First-principles data

Within HSE, Co₂LaPSi (space group #107) is found to have a size of the largest magnetic moment inside any cobalt atomic sphere of 1.22 μB.